First-principles data

Formula	Space group	Case	Method	Remark	Result
Cu3 Ga1 Sc2	R-3m	Al substitutional on Ga, 1 out of 4	N12	-	electronic DOS in a window of about ±0.4 eV centered on the Fermi energy 0.844 states/eV per atom
Ag5 Pt7	P2/m	-	HSE12s	-	electronic DOS in a window of about ±0.4 eV centered on the Fermi energy 0.560 states/eV per atom
Gd1 Mg3	Fm-3m	neutral Mg-on-Gd antisite defect, periodic cell with 32 atoms	MS0	not the ground state; doubtful	electronic DOS in a window of about ±0.4 eV centered on the Fermi energy 0.460 states/eV per atom; electron spin polarization in an energy window around E_F -2.29 %; total spin magnetic moment of the cell 36.9 Bohr magnetons; max. atomic spin moment m_s 7.268 Bohr magnetons
Zr	Fm-3m	-	HISS	-	electronic DOS in a window of about ±0.4 eV centered on the Fermi energy 1.143 states/eV per atom
Fe2 O3	R-3c	Co substitutional on Fe, 1 out of 16	PBEsol	-	electronic DOS in a window of about ±0.4 eV centered on the Fermi energy 0.720 states/eV per atom; electron spin polarization in an energy window around E_F -76.75 %; total spin magnetic moment of the cell 15 Bohr magnetons; max. atomic spin moment m_s 0.952 Bohr magnetons
1T-TiSe2	P-3m1	-	TM	doubtful: the average over energy may be far from the value at the Fermi level itself, and can even change the other way	electronic DOS in a window of about ±0.4 eV centered on the Fermi energy 0.321 states/eV per atom
P1 Si1 Te2 Y4	P2/m	In substitutional on Si, 1 out of 4	PBEsol	-	electronic DOS in a window of about ±0.4 eV centered on the Fermi energy 0.323 states/eV per atom
beta-MnO2	P42/mnm	Cr substituting for Mn, 1 in 8	rMS-RPBEl	-	electronic DOS in a window of about ±0.4 eV centered on the Fermi energy 0.100 states/eV per atom; electron spin polarization in an energy window around E_F -60.16 %; total spin magnetic moment of the cell 1 Bohr magnetons; max. atomic spin moment m_s 2.629 Bohr magnetons
Pd1 Rh1 Y2	P4/mmm	neutral Y-site vacancy, periodic cell with 32 atoms	PBEsol	-	electronic DOS in a window of about ±0.4 eV centered on the Fermi energy 0.534 states/eV per atom
Al8 La1 Sc3	Cm	Mg substitutional on Sc (next to 12 Al, 3 La and 1 Sc), 1 out of 9	HSE06	-	electronic DOS in a window of about ±0.4 eV centered on the Fermi energy 0.442 states/eV per atom
Si3 Y5	P6_3/mcm	-	MS1	-	electronic DOS in a window of about ±0.4 eV centered on the Fermi energy 0.545 states/eV per atom
As3 P1 Ta2	C2/m	Pb substitutional on As (8-fold site), 1 out of 18	r2SCAN+SOC	-	electronic DOS in a window of about ±0.4 eV centered on the Fermi energy 0.198 states/eV per atom
As2 Ba1 Nb1 Ni1	I-4m2	neutral Ni self-interstitial, periodic cell with 25 atoms	PBEsol	-	electronic DOS in a window of about ±0.4 eV centered on the Fermi energy 0.544 states/eV per atom
Cu1 Pd1 Rh1 Ti1	Pmmm	Ta substitutional on Ti, 1 out of 8	r2SCAN	-	electronic DOS in a window of about ±0.4 eV centered on the Fermi energy 0.500 states/eV per atom
Cr1 Cu1 In1 S4	Imma	neutral Cr self-interstitial, periodic cell with 28 atoms	rVV10	-	electronic DOS in a window of about ±0.4 eV centered on the Fermi energy 0.294 states/eV per atom; electron spin polarization in an energy window around E_F 66.83 %; total spin magnetic moment of the cell 13.99 Bohr magnetons; max. atomic spin moment m_s 2.709 Bohr magnetons
Pd7 Pt5	Cm	-	r2SCAN	-	electronic DOS in a window of about ±0.4 eV centered on the Fermi energy 1.562 states/eV per atom